InGaPSb in Pmm2, #25 by r2SCAN+D3(BJ) (remark: doubtful: it includes the strain energy of another functional's geometry) -> enthalpy of mixing ΔH$_{mix}$ from the P-4m2 end members Ga$_{2}$PSb and In$_{2}$PSb 21.84 meV/atom
In$_{3}$GaP$_{2}$Sb$_{2}$ in Fmm2, #42 by GGA-PBEsol -> enthalpy of mixing ΔH$_{mix}$ from the P-4m2 end members Ga$_{2}$PSb and In$_{2}$PSb 5.937 meV/atom
InGa$_{3}$P$_{2}$Sb$_{2}$ in Fmm2, #42 by GGA-PBEsol -> enthalpy of mixing ΔH$_{mix}$ from the P-4m2 end members Ga$_{2}$PSb and In$_{2}$PSb 8.647 meV/atom